Simulation summary

Ta3TiCr2Pt2 (I4mm) was studied in DFT-HSE06, where its volume per atom equals 15 A^3/atom.

Within DFT-HSE06, Ni3Co3Ga2 (Pmmm) (+1.2% biaxial strain in the (001) plane) (remark: doubtful: it relaxed to a cell whose proportions differ from the given one's by over 8%) is found to have a mean density of states in a window of roughly ±0.2 eV centred on E_F of 0.274 states/eV per atom, a spin polarization near the Fermi level of -0.26 %, a maximum site-projected spin moment of 2.254 μ_B and an average in-plane stress (tensile positive) of 2.320 GPa.

PrGaO3 (Pm-3m) was studied in DFT-r2SCAN, where its volume per atom equals 11 A^3/atom.

Al2PAs (Pmn21) (+2.4% uniaxial strain along [010], other dimensions held) was studied in PBEsol+D3(BJ), where its harmonic mean of the directional hole effective masses equals 0.355 mₑ.

Within HSE12s, ZrTiSSe3 (Pm) (+1.5% uniaxial strain along [001]) is found to have a calculated bandgap energy of 0.6 eV.

Within DFT-HSE06, CaOF (C2/m) is found to have a ΔH_f of -3.0 eV per atom.

TaAu3Ni (C2/c) was studied in N12, where its mean density of states in a window of roughly ±0.2 eV centred on E_F equals 0.484 states/eV per atom.

PbIn2O4 (R-3m) was studied in SCAN+rVV10, where its mean density of states in a window of roughly ±0.2 eV centred on E_F equals 0.115 states/eV per atom.

MnTiVS4 (Cm) was studied in DFT-HSE06, where its calculated bandgap energy equals 0.0 eV.

Ga4N3P (Cm) was studied in LAK, where its median optical transition energy E_med equals 6.829 eV.

Within DFT-PBEsol, URe2 (Fd-3m) is found to have a crystal density of 19.13 g/cm^3, a mean distance to the closest neighbouring atom of 2.809 Å, a unit-cell edge length a of 7.512 Å and a mean Re-site bond distance (CN = 6) of 2.656 Å.

Within MGGAC, PrNi5 (P6/mmm) (+0.8% biaxial strain in the (0001) plane) (remark: doubtful: the cells may differ in a second way, such as a distortion that only some of them made, so their differences needn't come from the stated change) is found to have a mean density of states in a window of roughly ±0.2 eV centred on E_F of 0.686 states/eV per atom.